First-principles data

1. Ag4Cd2Si2SeSTe6 [P1]: hybrid DFT (HSE06) E_mix (ref. Ag2CdSiSTe3 and Ag2CdSiSeTe3, both P1) -3.487 meV/atom